Computed values

Task: estimate the HSE06 result for Zr3CuZn2 [P4/mmm].
Answer: lowest optical phonon at the zone centre (negative if imaginary) 95.49 cm⁻¹

Q: What does SevenNet-0 (machine-learned potential) give for tetragonal InSn [P4/mmm] (-1% uniaxial strain parallel to [100])?
A: The lowest optical phonon at the zone centre (negative if imaginary) is 18.45 cm⁻¹.

Q: What does MACE-MPA-0 (machine-learned potential) give for monoclinic MgBiAsO4 [Cm]?
A: The formation energy is -1.72 eV per atom.

Q: What does MACE-MPA-0 (machine-learned potential) give for tetragonal MoRh2Al [I4/mmm]?
A: The shear modulus (Hill average) is 71.71 GPa, the Young's modulus (Hill average) is 193.4 GPa, the elastic constant C11 is 271.0 GPa, the elastic constant C12 is 188.0 GPa, the elastic constant C13 is 175.2 GPa and the elastic constant C33 is 296.9 GPa.